Simulation summary

According to PBEsol, a substitutional germanium impurity at the antimony site in CuSbAs2 (space group I-42d, tetragonal) (1 in 8) has a DOS near EF (about ±0.4 eV) of 0.213 states/eV per atom.
At the r²SCAN+D3(BJ)-ATM level, a substitutional boron impurity at the carbon site (site 1 of 4) in SnSi5C4Ge2 (space group Pmm2, orthorhombic) (1 in 16) shows a DOS near EF (about ±0.4 eV) of 0.101 states/eV per atom.
According to r2SCAN, a substitutional cadmium impurity at the indium site in LaScIn (space group P4/nmm, tetragonal) (1 in 8) has a DOS near EF (about ±0.4 eV) of 1.139 states/eV per atom.
According to r2SCAN, NiAuTe4 (space group P2/m, monoclinic) has a DOS near EF (about ±0.4 eV) of 0.499 states/eV per atom.
According to MS0, TiN (titanium mononitride) (space group P-62m, hexagonal) has a DOS near EF (about ±0.4 eV) of 0.632 states/eV per atom.
According to PBEsol, a neutral Ni vacancy in Hf5NiSb3 (space group P63/mcm) (36-atom cell) has a DOS near EF (about ±0.4 eV) of 0.641 states/eV per atom.
According to HSE12, a neutral platinum antisite on the tellurium site in PtSnTe (space group Pca2_1, orthorhombic) (24-atom cell) has a DOS near EF (about ±0.4 eV) of 0.067 states/eV per atom.
According to r2SCAN, LaPd5 (space group Cmmm, orthorhombic) has a DOS near EF (about ±0.4 eV) of 0.693 states/eV per atom.
At the PBEsol level, a neutral arsenic antisite on the aluminum site (next to 6 As) in Al2PAs (space group R-3m, rhombohedral) (32-atom cell) shows a DOS near EF (about ±0.4 eV) of 0.311 states/eV per atom.
At the r2SCAN level, La2Ag2Al3 (space group C2/m, monoclinic) shows a DOS near EF (about ±0.4 eV) of 0.592 states/eV per atom.
According to r²SCAN+SOC, Ti substituting for Nb in cubic perovskite BaNbO3 (space group Pm-3m) (25% Ti) has a DOS near EF (about ±0.4 eV) of 0.260 states/eV per atom.
At the PBEsol level, a neutral carbon interstitial defect in HfPt2Ag (space group P4/mmm, tetragonal) (32-atom cell) shows a DOS near EF (about ±0.4 eV) of 0.285 states/eV per atom.
At the rVV10 level, Lu substituting for Pt in 1T-PtSe2 (space group P-3m1) (1 in 9) shows a DOS near EF (about ±0.4 eV) of 0.290 states/eV per atom.
According to HSE06, Ni3In (space group P63/mmc) has a DOS near EF (about ±0.4 eV) of 0.392 states/eV per atom, a spin polarisation in the vicinity of the Fermi level of -34.42 % and a largest local spin magnetic moment μ_spin of 0.627 μB.
According to MS-PBEl, a substitutional sulfur impurity at the phosphorus site (next to 3 B) in InBP2 (space group R3m, rhombohedral) (25% S) has a DOS near EF (about ±0.4 eV) of 0.213 states/eV per atom.
According to r²SCAN+SOC, a substitutional sulfur impurity at the selenium site in Hf5Se4 (space group I4/m, tetragonal) (1 in 12) has a DOS near EF (about ±0.4 eV) of 0.479 states/eV per atom.
According to PBEsol, TaNbV2O6 (space group R3, rhombohedral) has a DOS near EF (about ±0.4 eV) of 0.431 states/eV per atom, a spin polarisation in the vicinity of the Fermi level of -3.86 % and a largest local spin magnetic moment μ_spin of 1.470 μB.
According to PBEsol, Sc2Ti2Cu8InGa3 (space group I4/mmm) has a DOS near EF (about ±0.4 eV) of 0.619 states/eV per atom, a spin polarisation in the vicinity of the Fermi level of 13.04 %, a largest local spin magnetic moment μ_spin of 0.280 μB and a ΔE_mix vs. P4/mmm ScTiCu4In2 and P4/mmm ScTiCu4Ga2 of 10.30 meV per atom.
According to HSE06, Sc6RuTe2 (space group P31m) has a DOS near EF (about ±0.4 eV) of 0.683 states/eV per atom.
According to LAK, a substitutional tin impurity at the gallium site (site 5 of 5) in Ga5AlN3As3 (space group P3m1, trigonal) (1 in 15) has a DOS near EF (about ±0.4 eV) of 0.079 states/eV per atom.
According to r2SCAN, PdNi2RhO6 (space group R3) has a DOS near EF (about ±0.4 eV) of 0.324 states/eV per atom, a spin polarisation in the vicinity of the Fermi level of 84.84 % and a largest local spin magnetic moment μ_spin of 1.461 μB.
According to HSE06, La4Au3Ag (space group Pm, monoclinic) has a DOS near EF (about ±0.4 eV) of 0.673 states/eV per atom.
According to PBEsol, a neutral La vacancy in La2Y3ScTe6 (space group P-1) (36-atom cell) has a DOS near EF (about ±0.4 eV) of 0.632 states/eV per atom.
According to mBEEF, Zr4TiNbN6 (space group P3m1, trigonal) has a DOS near EF (about ±0.4 eV) of 0.374 states/eV per atom.